Simulation summary

With HSE06, we obtain for KH4F5 (space group P422) a calculated E_g of 9.95 eV.
Calculations on AgLuSe₂ (space group P-42₁m) with HSE06 yield a calculated E_g of 1.88 eV.